formula  case  method  result
third transition state in the aqueous cleavage of the Si-H bond of Si(GeH3)3-H (a cluster model of SiGe) by OH⁻  3 further explicit waters, etchant at 1 mol/L, associative path; at this point: H transfer  B3LYP-D4/C-PCM  Si-H bond distance (bond to the leaving group) 3.400 Å; magnitude of the unstable-mode frequency 1077 cm-1
molybdenum film strained to the in-plane lattice constant of monolayer WS$_{2}$  2 monolayers  r2SCAN+rVV10  Φ 3.78 eV; nearest-neighbour distance between first-layer atoms and substrate S atoms 2.57 Å; Bader atomic charge averaged over the first layer 0.19 e; absolute Hirshfeld spin moment per atom of the top layer 0.00 Bohr magnetons; d-band center of the top layer relative to the Fermi level 0.02 eV